First-principles data

Formula & Case & Method & Remark & Result \\
\hline
a-Te60Ge28Se12 & - & r²SCAN+rVV10 & a learned potential made the glass & density 5.22 g/cm³ \\
a-Hf18.18La18.18O63.64 & interstitial N (N_i), arithmetic mean over sites & r2SCAN & the same calculation in HSE06 failed its lab check; a learned potential made the glass & transition level above valence band (0/-3) 1.91 eV \\
a-ZrO2–Al2O3–HfO2 (57.1 mol% ZrO2, 19 mol% Al2O3, 23.8 mol% HfO2) & - & r²SCAN+rVV10 & a learned potential made the glass & density 5.78 g/cm³ \\
a-B22H32N31Si15 (1.967 g/cc) & - & r²SCAN+rVV10 & a learned potential made the glass & mean Born charge (B) 1.73 e; mean Born charge (H) -0.36 e; mean Born charge (N) -2.16 e; mean Born charge (Si) 2.68 e \\